[ωB97X-D3(BJ)] gaseous SeHEt⁻, doublet, in loosely held pieces, anion of: ethylhydridoselenium (remark: the ion is at best metastable): Se Hirshfeld charge = -0.82 e, Hirshfeld spin population ρ_spin(Se) = 0.00
[ωB97X-D3(BJ)] gaseous SeMeCl⁺, doublet, cation of: chloro(methyl)selenium: Se Hirshfeld charge = 0.59 e, total Hirshfeld charge of the methyl group = 0.23 e, Cl Hirshfeld charge = 0.17 e, Hirshfeld spin population ρ_spin(Se) = 0.74, Hirshfeld spin population of the methyl group = 0.07, Hirshfeld spin population ρ_spin(Cl) = 0.19